Calculated properties

RbMgLaMoO6 (F-43m)
functional: PET-OMat-S+D3(BJ) (machine-learned potential)
remark: without LO-TO splitting
highest Γ-point phonon frequency: 804 cm^-1

Sn5Si3 (P-43m)
functional: DFT-PBEsol
remark: without LO-TO splitting
highest Γ-point phonon frequency: 328 cm^-1